Formula & Theory & VRH shear modulus G [GPa] & Modulus of elasticity (Hill average) [GPa] & Elastic stiffness constant C$_{11}$ [GPa] & Elastic stiffness constant C$_{12}$ [GPa] & Elastic stiffness constant C$_{44}$ [GPa] & Hill-averaged Poisson ratio & observed \\
\hline
alpha-Ca & PET-OMAD-S (machine-learned potential) & 8.32 & 21.58 & 22.20 & 15.45 & 14.99 & 0.297 & shear modulus 7.4 GPa (fcc), Young's modulus 20.7 GPa (FCC, 298 K), C11 22.8 GPa (single crystal), C12 16 GPa (single crystal), C44 16 GPa, Poisson's ratio 0.31 (fcc, polycrystal, derived from measured elastic moduli) \\